Simulation summary

crystal  symmetry  system  theory  remark  result
In$_4$GaAsSb$_4$(11$\bar{2}$0) slab  R3m  thickness t = 4.5 Å  HSE06  -  IP 5.2 eV
rubidium lithium tin fluoride RbLiSnF$_6$  P312  neutral $\mathrm{V_{F}}$, 27-atom supercell, elemental reference states  SevenNet-l3i5+D3(BJ) (machine-learned potential)  -  defect formation enthalpy ΔH$_f$ 4.5 eV
nickel indium carbide Ni$_6$In$_2$C  Fm$\bar{3}$m  (111)-oriented surface, thickness t = 4.3 Å  LDA  -  WF 5.1 eV
In$_2$S$_3$ (diindium trisulfide)  P2$_1$/m  (100)-oriented surface, thickness t = 12.4 Å  HSE06  -  conduction band minimum below the vacuum level 5.6 eV
Ni6Cu3Sn2Sb  P-3m1  (10-10) surface, 10.8 Å film  r2SCAN+rVV10  -  WF 4.7 eV
cesium silver gold iodide Cs$_3$AgAuI  C2/c  -  WC  -  computed band-gap energy 2.0 eV
FeTeO$_3$F  P2$_1$/c  -  r2SCAN  not the ground state  maximum local spin moment 4.051 Bohr magnetons
zirconium titanium tin selenide Zr$_2$TiSn$_2$Se$_{10}$  C2/m  neutral $\mathrm{Ti_{Zr}}$, 30-atom supercell, elemental reference states  r2SCAN+D3(BJ)  -  defect formation enthalpy ΔH$_f$ 0.9 eV
VNi5In  P4/mmm  Zn substituting for Ni (10-fold site), 1 in 20  PBEsol  -  substitutional energy 0.5 eV
W-Ag compound W$_6$Ag  R$\bar{3}$  (11$\bar{2}$0)-oriented surface, thickness t = 11.9 Å  vdW-DF-cx  -  computed band-gap energy 0.0 eV
In2Al3P5  C2  -  PBEsol  -  computed minimum direct energy gap 2.015 eV
Y$_4$BiAs$_2$Se  P2/m  neutral $\mathrm{Se_{As}}$ (site 2 of 2), 32-atom supercell, elemental reference states  r2SCAN+SOC  doubtful: it includes the strain energy of another functional's geometry  defect formation enthalpy ΔH$_f$ -0.3 eV
Ti-Ta-Al compound Ti$_2$TaAl$_9$  C2/m  (100)-oriented surface, thickness t = 6.8 Å  r2SCAN  -  average DOS within approximately ±0.2 eV of the Fermi level 0.753 states/eV per atom
rubidium thallium sulfide RbTlS  C2/m  (110)-oriented surface, thickness t = 16.8 Å  r2SCAN  -  computed band-gap energy 1.7 eV
chromium titanium oxide Cr$_2$TiO$_4$  C2/c  neutral $\mathrm{Ti_{Cr}}$, simulation box of 28 atoms  PBEsol  -  net magnetic moment of the simulation cell (spin only) 4.074 Bohr magnetons; maximum local spin moment 2.848 Bohr magnetons
ilmenite lithium metaniobate  -  $\mathrm{P_{O}}$, 1 out of 24  r2SCAN  -  a-axis lattice constant 5.268 Å; c-axis length 15.10 Å; mean dopant–neighbour distance over the 4 closest atoms 2.583 Å; per-atom volume change ΔV/V$_0$ 6.941 %
L12 DyAl$_3$(111) slab  -  thickness t = 9.7 Å  r2SCAN  -  magnetic moment 1.3 μB per atom
lanthanum chromium fluoride LaCrF$_6$  Fm$\bar{3}$m  (001)-oriented surface, thickness t = 12.6 Å  r2SCAN  -  surface energy 0.6 J/m^2
silver cadmium aluminum telluride Ag$_2$CdAlTe$_4$  C2  -  r2SCAN  -  average volume per atom 32 Å³ per atom
strontium gold arsenide SrAuAs  P$\bar{6}$m2  (11$\bar{2}$0)-oriented surface, thickness t = 4.4 Å  PBEsol  -  conduction band minimum below the vacuum level 3.1 eV
tantalum niobium carbide Ta$_4$Nb$_2$C$_3$  P3m1  neutral $\mathrm{Ta_{Nb}}$ (site 1 of 2), simulation box of 36 atoms  HISS  -  average DOS within approximately ±0.4 eV of the Fermi level 0.214 states/eV per atom
KCdN$_3$O$_6$  R3  $\mathrm{Mg_{K}}$, 1 out of 4  DD-RSH-CAM  -  computed largest spacing between adjacent energy levels near the Fermi level 4.044 eV; computed E$_{LUMO}$ − E$_{HOMO}$ 1.792 eV; net magnetic moment of the simulation cell (spin only) 1 Bohr magnetons; maximum local spin moment 0.135 Bohr magnetons
lithium calcium arsenide LiCaAs  Pnma  (001)-oriented surface, thickness t = 3.9 Å  r2SCAN  -  surface energy 0.8 J/m^2
Co-Pd-Ni compound Co$_3$Pd$_2$Ni$_5$  Cm  neutral $\mathrm{V_{Ni}}$ (next to 4 Co and 8 Ni), 30-atom supercell, elemental reference states  r2SCAN-L  doubtful: it includes the strain energy of another functional's geometry  defect formation enthalpy ΔH$_f$ 1.3 eV
strontium hafnium vanadium oxide SrHfV$_2$O$_8$  P$\bar{1}$  -  HSE06  -  computed largest spacing between adjacent energy levels near the Fermi level 4.695 eV; computed E$_{LUMO}$ − E$_{HOMO}$ 4.695 eV
cupric molybdate-III(001) slab  P$\bar{1}$  thickness t = 17.4 Å  r2SCAN  not the ground state; doubtful: two programs disagree under PBEsol  magnetic moment 0.2 μB per atom
BaGa$_2$O$_4$ (barium gallate)  Cc  $\mathrm{Al_{Ga}}$ (site 1 of 2), 1 out of 8  r2SCAN-L  doubtful: it includes the strain energy of another functional's geometry  substitutional energy -2.9 eV
HfSnO4  Pmn21  N substituting for O (next to 2 Hf and 1 Sn), 12.5% N  mBJ  -  computed largest spacing between adjacent energy levels near the Fermi level 3.580 eV; computed E$_{LUMO}$ − E$_{HOMO}$ 3.580 eV
Li$_2$CoGeS$_4$  Pc  $\mathrm{Fe_{Co}}$, 1 out of 4  PBEsol  -  net magnetic moment of the simulation cell (spin only) 13 Bohr magnetons; maximum local spin moment 3.155 Bohr magnetons
TaPt  Pmma  (110) surface, 9.5 Å film  AM05  -  WF 4.1 eV
PdSbF$_6$  Fm$\bar{3}$m  -  r2SCAN  -  average DOS within approximately ±0.4 eV of the Fermi level 0.481 states/eV per atom
BiSb$_3$S$_6$  P2$_1$/m  $\mathrm{Hg_{Sb}}$ (site 1 of 3), 1 out of 12  PBEsol  -  computed largest spacing between adjacent energy levels near the Fermi level 0.649 eV; computed E$_{LUMO}$ − E$_{HOMO}$ 0.000 eV